According to PBEsol on HSE06 geometries, the Mg-O pair (Mg_B–O_N) in h-BN (at the measured lattice, charge +1, spin 1/2, about Cs symmetry, nucleus: N with 2 B at 1.42 to 1.43 Å and 1 Mg at 1.95 Å, with the most spin, mean of 2 alike) has an isotropic ¹⁴N hfcc of 31.8 MHz, a dipolar hyperfine coupling T of ¹⁴N (A∥ = A_iso + 2T) of 18.3 MHz, a ¹⁴N NQCC of 1.74 MHz and a spin-up minus spin-down electron count in the atom's Voronoi cell of 0.362 electrons.